Computed values

Within HSE06, the (In_Ge–S_Ge) defect complex in germanium (at the measured lattice, charge 0, spin 1/2, about C3v symmetry, nucleus: S with 3 Ge at 2.47 to 2.48 Å and 1 In at 2.65 Å, part of the defect, 2.47 Å from the atom with the most spin) (remark: the cell is far too small for this state; sensitive to the k-mesh; the isotropic part lacks core polarization) is found to have a ³³S hfcc a_iso of 272 MHz and a ³³S axial hyperfine coupling constant b (where A∥ = a + 2b) of 4.40 MHz.
Within HSE06, the (Mg_Ga–S_O) defect complex in β-gallium sesquioxide (charge 0, spin 1/2, on the O site with 3 Ga at a mean 1.91 Å and the Ga site with 6 O at a mean 2.00 Å, about C1 symmetry, nucleus: S with 2 Ga at 2.21 to 2.33 Å, 1 O at 2.49 Å and 1 Mg at 2.55 Å, part of the defect and with the most spin) (remark: this charge is never the stable one; the isotropic part lacks core polarization) is found to have a ³³S hfcc a_iso of 58.9 MHz and a ³³S axial hyperfine coupling constant b (where A∥ = a + 2b) of 62.7 MHz.